Calculated properties

an unsupported 6-cation-layer ZrO₂ (001) slab cleaved from the antipolar Pbca phase (planes indexed using lattice constants 10.1, 5.3, 5.1 Å, after adsorption of 2 HF on each face of the 53 Å² cell) was studied in LDA on r2SCAN+rVV10 geometries (remark: not checked against measurements; the bare film is only metastable), where its average adsorption energy E_ads per HF molecule, referenced to the clean slab (negative if favourable) equals -2.863 eV.